{"formula": "defect-free fcc Cu", "case": "uniaxially strained normal to (111̄) at 0 K, clamped laterally, no shear deformation, smallest cell, slip suppressed by construction", "xc": "DFT-r2SCAN", "mean lateral stress (at the highest normal stress, tension positive) [GPa]": 9.3}